Simulation summary

With rev-vdW-DF2, we obtain for PF3 on (010)-oriented NiSi with a mixed Ni/Si terminating layer (crystal axes chosen so that b < a < c) a shortest bond from adsorbate P to surface Ni of 2.12 Å and a longest F-P bond length within the adsorbate of 1.59 Å.